1. orthorhombic Zn3SSeTe (Imm2, no. 44), (100) slab, 8.1 Å thick: DFT-PBEsol surface energy γ 0.4 J/m²
2. Ti$_{3}$Ga (100) surface (Pmmn), 9.2-Å-thick slab: r2SCAN+rVV10 surface energy γ 2.2 J/m²
3. Ca$_{6}$Zn$_{5}$Ga (010) surface (Cmmm), 22.9-Å-thick slab: DFT-PBEsol surface energy γ 0.7 J/m²
4. dicopper tin trisulfide (010) surface (Fdd2), 17.1-Å-thick slab: mBEEF (remark: doubtful: it includes the strain energy of another functional's geometry) surface energy γ 0.4 J/m²
5. BaYb$_{2}$NiO$_{5}$ (100) surface (Immm), 3.7-Å-thick slab: optPBE-vdW (remark: doubtful: it includes the strain energy of another functional's geometry) surface energy γ 1.2 J/m²
6. WMo$_{2}$Co$_{2}$ (110) surface (I4mm), 8.8-Å-thick slab: DFT-PBEsol surface energy γ 2.8 J/m²
7. VW$_{2}$CN$_{2}$ (11$\bar{2}$0) surface (P$\bar{6}$m2), 8.5-Å-thick slab: DFT-HSE06 (remark: doubtful: it includes the strain energy of another functional's geometry) surface energy γ 3.4 J/m²
8. SrTl$_{3}$ (111) surface (Pm$\bar{3}$m), 14.1-Å-thick slab: DFT-r2SCAN surface energy γ 0.4 J/m²
9. PtPd$_{8}$Zn$_{2}$ (100) surface (C2/m), 13.4-Å-thick slab: DFT-r2SCAN surface energy γ 1.8 J/m²
10. calcium nitride bromide (11$\bar{2}$0) surface (R$\bar{3}$m), 5.5-Å-thick slab: MACE-MPA-0 (machine-learned potential) surface energy γ 0.8 J/m²
11. Cd$_{2}$OS (010) surface (Cm), 5.8-Å-thick slab: r2SCAN+D3(BJ) surface energy γ 0.8 J/m²
12. Rh2O3 (Pbcn), (010) surface, 7.7 Å film: DFT-r2SCAN surface energy γ 2.1 J/m²
13. ordered Mg$_{0.5}$Zn$_{0.5}$O (100) surface (Pna2$_{1}$), 14.1-Å-thick slab: MACE-MPA-0 (machine-learned potential) surface energy γ 1.1 J/m²
14. NaSrAs (110) surface (F$\bar{4}$3m), 15.1-Å-thick slab: optB88-vdW (remark: doubtful: it includes the strain energy of another functional's geometry) surface energy γ 0.6 J/m²
15. cubic calcium zirconium hexafluoride (110) surface (Fm$\bar{3}$m), 12.0-Å-thick slab: DFT-r2SCAN surface energy γ 0.6 J/m²
16. Fe$_{8}$Ga (110) surface (I4/mmm), 17.9-Å-thick slab: DFT-r2SCAN surface energy γ 2.7 J/m²
17. La$_{3}$Ta$_{2}$N$_{6}$ (101) surface (I4/mmm), 4.0-Å-thick slab: DFT-r2SCAN surface energy γ 1.3 J/m²
18. TiW$_{4}$ (101) surface (I4/m), 8.6-Å-thick slab: DFT-PBEsol surface energy γ 3.7 J/m²
19. Ti$_{3}$RhZn$_{2}$ (110) surface (P4mm), 6.6-Å-thick slab: DFT-HSE06 (remark: doubtful: it includes the strain energy of another functional's geometry) surface energy γ 2.0 J/m²
20. ordered Nb$_{2}$BSn$_{0.5}$Ge$_{0.5}$ (11$\bar{2}$0) surface (P$\bar{6}$m2), 4.9-Å-thick slab: DFT-PBEsol surface energy γ 2.7 J/m²
21. Ca5Zn4Ga (P4/mmm), (101) surface, 3.5 Å film: DFT-r2SCAN surface energy γ 0.9 J/m²
22. ZrCuSn (11$\bar{2}$0) surface (P6$_{3}$mc), 4.4-Å-thick slab: MACE-MPA-0 (machine-learned potential) surface energy γ 1.2 J/m²
23. ordered Cd$_{0.25}$Zn$_{0.75}$Te (010) surface (Cm), 4.4-Å-thick slab: DFT-r2SCAN surface energy γ 0.2 J/m²
24. PdAuSnBi (P3m1), (11-20) surface, 8.6 Å film: DFT-r2SCAN surface energy γ 0.7 J/m²